* SnBr2 (tin dibromide) in C2/m, No. 12: rVV10 (remark: without LO-TO splitting) top zone-centre optical mode 153 cm^-1
* intermetallic CdCuZn2 in P4/mmm, No. 123: GGA-PBEsol (remark: without LO-TO splitting) top zone-centre optical mode 187 cm^-1
* BaSnS2 (barium tin sulfide) in Pm, No. 6: GGA-PBEsol (remark: without LO-TO splitting) top zone-centre optical mode 289 cm^-1
* Ba3Pd3Zn3CdSi2 in Cm, No. 8: r²SCAN (remark: without LO-TO splitting) top zone-centre optical mode 293 cm^-1